DFT results

InMe3 adsorbed on bare WC(0001), ending in W, coverage 1.14 per nm², reacted: split into InCH3 (on W) and 2 × CH3 (on W), 2 In-C bonds opened by vdW-DF2 => shortest In-W bond length between adsorbate and surface 2.74 Å